Calculated properties

Crystal & Symmetry & Case & Method & Remark & E$_{surf}$ [J/m²] \\
\hline
F$_2$Hg$_3$Se$_2$ & #199 & (110) face & r2SCAN+rVV10 & - & 0.40 \\
HfN$_6$Ta$_3$ & #11 & (101) face & r²SCAN & - & 1.98 \\
Fe$_4$Ni$_5$Zn & #47 & (015) face & r²SCAN & - & 2.15 \\
F$_5$LiNa$_4$ & #71 & (011) face & r²SCAN & - & 0.47 \\
C$_5$Ca$_4$Ni$_2$Rh & #12 & (111) face, without spin polarization & r²SCAN & - & 1.02 \\
La$_2$O$_5$Pd$_2$ & #84 & (121) face & r2SCAN+rVV10 & - & 1.42 \\
Cl$_2$I$_2$Sn & #15 & (110) face & r2SCAN+rVV10 & - & 0.11 \\
PdIn2 & Fm-3m & (110) surface & r²SCAN & - & 0.90 \\
Co$_3$FeNi$_3$ & #160 & (10$\bar{1}$4) face & r²SCAN & - & 2.40 \\
double perovskite Ba$_2$CaO$_6$Te & - & (100) face & r²SCAN & - & 1.18 \\
AsZnZr$_2$ & #11 & (20$\bar{1}$) face & r²SCAN & - & 1.64 \\
HfO$_4$W & #13 & (111) face & r²SCAN & perhaps lowered by a distortion & 0.75 \\